DFT results

layer of adsorbed SiF on silicon-terminated TaSi$_{2}$ (10$\bar{1}$2), 1.53 nm² of surface per periodic cell by optB88-vdW//rev-vdW-DF2 (remark: not checked against measurements; the surface itself rearranges) => ΔE$_{f}$ per adsorbate at θ = 11.8 nm⁻² (ref. HF(g), SiH$_{4}$(g), H$_{2}$(g)) -1.23 eV, ΔE$_{f}$ per adsorbate at θ = 13.1 nm⁻² (ref. HF(g), SiH$_{4}$(g), H$_{2}$(g)) -1.11 eV
CHC adlayer/TiSi(210) (Si-terminated, b < c < a), 0.97 nm² of surface per periodic cell by optB88-vdW//rev-vdW-DF2 (remark: not checked against measurements; the surface itself rearranges; lies above a mixture of thinner and denser layers in rev-vdW-DF2) => average formation energy per adsorbate at a coverage of 5.1 nm⁻², relative to gas-phase CH$_{4}$ and H$_{2}$ 3.03 eV
OH-covered Co/Si-terminated CoSi$_{2}$(110), 1.21 nm² of surface per periodic cell by rev-vdW-DF2 (remark: not checked against measurements; lies above a mixture of thinner and denser layers in rev-vdW-DF2) => average formation energy per adsorbate at a coverage of 4.9 nm⁻², relative to gas-phase H$_{2}$O and H$_{2}$ -0.91 eV, average formation energy per adsorbate at a coverage of 6.6 nm⁻², relative to gas-phase H$_{2}$O and H$_{2}$ -0.88 eV
an adlayer of atomic Al on Al-terminated γ-TiAl(110), 1.37 nm² cell by RPBE//rev-vdW-DF2 (remark: not checked against measurements; lies above a mixture of thinner and denser layers in rev-vdW-DF2) => average formation energy per adsorbed species at 2.2 per square nanometre, referred to solid aluminum -0.03 eV, average formation energy per adsorbed species at 4.4 per square nanometre, referred to solid aluminum -0.05 eV, average formation energy per adsorbed species at 6.6 per square nanometre, referred to solid aluminum -0.07 eV, average formation energy per adsorbed species at 13.1 per square nanometre, referred to solid aluminum -0.09 eV, average formation energy per adsorbed species at 15.3 per square nanometre, referred to solid aluminum -0.09 eV
NH-covered Hf/N-terminated HfN(100), 1.03 nm² of surface per periodic cell by rev-vdW-DF2 (remark: not checked against measurements; at best metastable in rev-vdW-DF2; the program warned about an electronic state; may be far too high, as forms that rebuild the surface were set aside) => average formation energy per adsorbate at a coverage of 5.8 nm⁻², relative to gas-phase NH$_{3}$ and H$_{2}$ -0.17 eV
atomic O adlayer on Al-terminated Al$_{3}$Ti(110), 1.4 nm² of surface per periodic cell by rev-vdW-DF2 (remark: not checked against measurements; the surface itself rearranges; lies above a mixture of thinner and denser layers in rev-vdW-DF2; may be far too high, as forms that rebuild the surface were set aside) => adlayer formation energy per adsorbate at 12.9/nm², with gas-phase O$_{2}$ as the reference state -4.37 eV, adlayer formation energy per adsorbate at 15.0/nm², with gas-phase O$_{2}$ as the reference state -4.38 eV, adlayer formation energy per adsorbate at 17.1/nm², with gas-phase O$_{2}$ as the reference state -4.40 eV
CH$_{3}$C overlayer on CsCl-structured RuSi(110) with both Ru and Si exposed, 0.97 nm² of surface per periodic cell by RPBE//rev-vdW-DF2 (remark: not checked against measurements; a forced packing, past saturation) => average formation energy per adsorbate at a coverage of 11.3 nm⁻², relative to gas-phase CH$_{4}$ and H$_{2}$ 3.75 eV, average formation energy per adsorbate at a coverage of 12.3 nm⁻², relative to gas-phase CH$_{4}$ and H$_{2}$ 4.08 eV
an adlayer of CoCp on Al/Co-terminated CoAl(110), 1.6 nm² cell by rev-vdW-DF2 (remark: not checked against measurements; the program warned about an electronic state) => average formation energy per adsorbate at a coverage of 1.3 nm⁻², relative to bulk Co and gas-phase CH$_{4}$ and H$_{2}$ 4.89 eV, average formation energy per adsorbate at a coverage of 1.9 nm⁻², relative to bulk Co and gas-phase CH$_{4}$ and H$_{2}$ 4.92 eV, average formation energy per adsorbate at a coverage of 3.8 nm⁻², relative to bulk Co and gas-phase CH$_{4}$ and H$_{2}$ 5.33 eV, average formation energy per adsorbate at a coverage of 4.4 nm⁻², relative to bulk Co and gas-phase CH$_{4}$ and H$_{2}$ 5.59 eV
an adlayer of atomic Si on Mo(321), 1.11 nm² cell by r2SCAN+rVV10//rev-vdW-DF2 => average formation energy per adsorbate at a coverage of 0.9 nm⁻², relative to gas-phase SiH$_{4}$ and H$_{2}$ -1.89 eV, average formation energy per adsorbate at a coverage of 2.7 nm⁻², relative to gas-phase SiH$_{4}$ and H$_{2}$ -1.89 eV, average formation energy per adsorbate at a coverage of 5.4 nm⁻², relative to gas-phase SiH$_{4}$ and H$_{2}$ -1.85 eV, average formation energy per adsorbate at a coverage of 6.3 nm⁻², relative to gas-phase SiH$_{4}$ and H$_{2}$ -1.69 eV, average formation energy per adsorbate at a coverage of 8.1 nm⁻², relative to gas-phase SiH$_{4}$ and H$_{2}$ -1.49 eV, average formation energy per adsorbate at a coverage of 10.8 nm⁻², relative to gas-phase SiH$_{4}$ and H$_{2}$ -1.29 eV
an adlayer of MeCp on Rh(111), 1.01 nm² cell by r2SCAN+rVV10//rev-vdW-DF2 (remark: not checked against measurements; a forced packing, past saturation; the slab's lower magnetic state isn't used) => average formation energy per adsorbate at a coverage of 4.0 nm⁻², relative to gas-phase CH$_{4}$ and H$_{2}$ 5.85 eV
SiCl on Ru(0001), 1.02 nm² of surface per periodic cell by r2SCAN+rVV10//rev-vdW-DF2 (remark: at best metastable in rev-vdW-DF2) => ΔE$_{f}$ per adsorbate at θ = 12.8 nm⁻² (ref. SiH$_{4}$(g), HCl(g), H$_{2}$(g)) -1.89 eV
an adlayer of OH on Si-terminated IrSi(011) (axes b < a < c), 1.57 nm² cell by RPBE//rev-vdW-DF2 (remark: not checked against measurements; the surface itself rearranges; lies above a mixture of thinner and denser layers in rev-vdW-DF2; the thin slab's top layer has slid) => average formation energy per adsorbate at a coverage of 15.3 nm⁻², relative to gas-phase H$_{2}$O and H$_{2}$ 0.03 eV